| Formula | Space group | Case | Theory | Quadrupole coupling eQVzz/h of ³⁵Cl [MHz] | Net spin on the atom (in its Voronoi cell) [electrons] |
|---|---|---|---|---|---|
| 4H-SiC | P63mc | Cl on C's site, 4H polytype, charge +2, spin 1/2, on the hexagonal site of C, about Cs symmetry, nucleus: Cl with 4 Si at 2.26 to 2.50 Å, part of the defect, 2.5 Å from the atom with the most spin | PBEsol on HSE06 geometries | 12.3 | 0.021 |